Simulation summary

RuFeP<sub>2</sub> (P2<sub>1</sub>/m) / PET-OMat-S (machine-learned potential) / formation energy: -0.57 eV per atom
Ti2BiAs (R-3m) / RPA@r²SCAN / formation energy: -0.56 eV per atom
Au<sub>2</sub>ZnIn<sub>3</sub> (Pn-3m) / HSE06 / formation energy: -0.23 eV per atom
Ag<sub>2</sub>TiSe<sub>3</sub> (Cmc2<sub>1</sub>) / r²SCAN (remark: doubtful: it includes the strain energy of another functional's geometry) / formation energy: -0.62 eV per atom